First-principles data

compound	case	theory	remark	result
gas-phase reaction GaBr3(SMe2) → GaBr3 + Me2S	-	r2SCAN-D4//PBE0-D3(BJ)	this method missed its lab check	bond dissociation enthalpy at 298 K 108.5 kJ/mol
gas-phase reaction Al(NMe2)(OiPr)2 → Al(NMe2)(OiPr) + OiPr	-	PBE0-D3(BJ)	not checked against measurements	bond dissociation enthalpy at 298 K 457.4 kJ/mol; reaction entropy at 298 K and 1 bar 194 J/(mol K)
gas-phase reaction W(nPr)F5 → WF5 + nPr	-	PBE0-D3(BJ)	-	bond dissociation enthalpy at 298 K 189.9 kJ/mol; reaction entropy at 298 K and 1 bar 207 J/(mol K)
the gas-phase reaction La(acac)3 → La(acac)2 + acac	acac: acetylacetonato	ωB97M(2)//PBE0-D3(BJ)	not checked against measurements	bond dissociation enthalpy at 298 K 505.8 kJ/mol
gas-phase reaction AsMe2(OSiMe3) → AsMe2 + OSiMe3	-	r2SCAN-D4//PBE0-D3(BJ)	not checked against measurements	bond dissociation enthalpy at 298 K 342.9 kJ/mol
gas-phase reaction InF2(OH) → InF2 + OH	-	CCSD(T)//PBE0-D3(BJ)	not checked against measurements	bond dissociation enthalpy at 298 K 338.2 kJ/mol
gas-phase reaction AlCl2(OEt) → AlCl2 + OEt	-	PBE0-D3(BJ)	not checked against measurements	bond dissociation enthalpy at 298 K 440.0 kJ/mol; reaction entropy at 298 K and 1 bar 175 J/(mol K)
gas-phase reaction Hf(NMe2)2 → Hf(NMe2) + NMe2	-	CCSD(T)//PBE0-D3(BJ)	not checked against measurements	bond dissociation enthalpy at 298 K 403.0 kJ/mol
the gas-phase reaction GeMe3Cl → GeMe2Cl + Me	-	ωB97M-V//PBE0-D3(BJ)	-	bond dissociation enthalpy at 298 K 334.9 kJ/mol; Gibbs energy of reaction at 298 K and 1 bar 284 kJ/mol; Gibbs energy of reaction at 500 K and 1 bar 249 kJ/mol; Gibbs energy of reaction at 700 K and 1 bar 214 kJ/mol
gas-phase reaction TaCl4(OCH2CF3) → TaCl4 + OCH2CF3	-	ωB97M(2)//PBE0-D3(BJ)	not checked against measurements	bond dissociation enthalpy at 298 K 393.2 kJ/mol
gas-phase reaction SiCl3(NEtMe) → SiCl3 + NEtMe	-	CCSD(T)//PBE0-D3(BJ)	not checked against measurements	bond dissociation enthalpy at 298 K 411.3 kJ/mol
gas-phase reaction SnMe3(iPr) → SnMe3 + iPr	-	CCSD(T)//PBE0-D3(BJ)	-	bond dissociation enthalpy at 298 K 267.4 kJ/mol
gas-phase reaction GaBr3 → GaBr2 + Br	-	PBE0-D3(BJ)	not checked against measurements	bond dissociation enthalpy at 298 K 332.9 kJ/mol; reaction entropy at 298 K and 1 bar 144 J/(mol K)
the gas-phase reaction ScCp2(vinyl) → ScCp2 + vinyl	-	ωB97M(2)//PBE0-D3(BJ)	not checked against measurements	bond dissociation enthalpy at 298 K 313.0 kJ/mol
gas-phase reaction Zr(NEt2)4 → Zr(NEt2)3 + NEt2	-	ωB97M(2)//PBE0-D3(BJ)	not checked against measurements	bond dissociation enthalpy at 298 K 371.9 kJ/mol
the gas-phase reaction BCpCl2 → BCpCl + Cl	-	CCSD(T)//PBE0-D3(BJ)	not checked against measurements	bond dissociation enthalpy at 298 K 492.1 kJ/mol
gas-phase reaction ReO3(OEt) → ReO3 + OEt	-	PBE0-D3(BJ)	not checked against measurements	bond dissociation enthalpy at 298 K 393.2 kJ/mol; reaction entropy at 298 K and 1 bar 182 J/(mol K)
gas-phase reaction MgCp(NiPr2) → MgCp + NiPr2	-	PBE0-D3(BJ)	not checked against measurements	bond dissociation enthalpy at 298 K 280.5 kJ/mol; reaction entropy at 298 K and 1 bar 164 J/(mol K)
gas-phase reaction Fe(iPr-amd)2 → Fe(iPr-amd) + iPr-amd	iPr-amd: N,N'-diisopropylacetamidinato	ωB97M(2)//PBE0-D3(BJ)	not checked against measurements; a ground state's spin is unsure	bond dissociation enthalpy at 298 K 423.5 kJ/mol
the gas-phase reaction Si(NMe2)3(OEt) → Si(NMe2)3 + OEt	-	ωB97M(2)//PBE0-D3(BJ)	not checked against measurements	bond dissociation enthalpy at 298 K 510.5 kJ/mol
gas-phase reaction Ru(OAc)3 → Ru(OAc)2 + OAc	-	ωB97M(2)//PBE0-D3(BJ)	not checked against measurements	bond dissociation enthalpy at 298 K 345.9 kJ/mol
gas-phase reaction S(NMe2) → S + NMe2	-	ωB97M(2)//PBE0-D3(BJ)	not checked against measurements	bond dissociation enthalpy at 298 K 316.9 kJ/mol
gas-phase reaction TeMe(SH) → TeMe + SH	-	CCSD(T)//PBE0-D3(BJ)	not checked against measurements; spin-orbit coupling is treated only roughly	bond dissociation enthalpy at 298 K 214.5 kJ/mol
the gas-phase reaction LaCl2(NCO) → LaCl2 + NCO	-	PBE0-D3(BJ)	not checked against measurements	bond dissociation enthalpy at 298 K 503.2 kJ/mol; reaction entropy at 298 K and 1 bar 146 J/(mol K)